When Mo<sub>2</sub>NbHfN<sub>4</sub> [P3m1] is calculated with DFT-PBEsol, the ΔH<sub>f</sub> is -0.91 eV per atom.

We ran PET-MAD-S 1.6 (machine-learned potential) on InNaS<sub>2</sub> [C2] and found that its ΔH<sub>f</sub> is -1.07 eV per atom.

We ran DFT-PBEsol on InCu<sub>2</sub>Ba [R-3m] and found that its ΔH<sub>f</sub> is -0.15 eV per atom.

We ran DFT (r2SCAN) on GaBP<sub>2</sub> [Cm] and found that its ΔH<sub>f</sub> is -0.36 eV per atom.

When YSc<sub>5</sub>N<sub>6</sub> [Pmmm] is calculated with SCAN (remark: doubtful: it includes the strain energy of another functional's geometry), the ΔH<sub>f</sub> is -2.16 eV per atom.

When AgTi<sub>4</sub>C<sub>2</sub>Sb [P-6m2] is calculated with LAK (remark: doubtful: it includes the strain energy of another functional's geometry), the ΔH<sub>f</sub> is -0.54 eV per atom.

We ran SevenNet-l3i5 (machine-learned potential) on La2NiSi3 [Pmm2] and found that its ΔH<sub>f</sub> is -0.78 eV per atom.

We ran DFT (LDA) on Al<sub>4</sub>V<sub>2</sub>Hf [I4/mmm] (remark: doubtful: it includes the strain energy of another functional's geometry) and found that its ΔH<sub>f</sub> is -0.33 eV per atom.

We ran hybrid DFT (HSE06) on Co<sub>2</sub>RuFeZr<sub>2</sub>Sc<sub>2</sub> [I4mm] and found that its ΔH<sub>f</sub> is -0.23 eV per atom.

When SrCa2PbTe4 [P2/m] is calculated with DFT-PBEsol, the ΔH<sub>f</sub> is -1.34 eV per atom.

We ran DFT-PBEsol on In2Al5N4As3 [Cm] and found that its ΔH<sub>f</sub> is -0.52 eV per atom.

When AlAgMg<sub>2</sub> [P6<sub>3</sub>/mmc] is calculated with MS-PBEl (remark: doubtful: it includes the strain energy of another functional's geometry), the ΔH<sub>f</sub> is -0.13 eV per atom.